Calculated properties

Crystal & Symmetry & Case & Functional & Average nearest-neighbor distance [Å] & ⟨d$_{NN}$⟩ (Pb site, 12-fold coordination) [Å] \\
\hline
Nb$_4$PbC$_2$ & R-3m & fixed Nb$_4$GaC$_2$ cell & DFT (r2SCAN) & 2.272 & 3.050 \\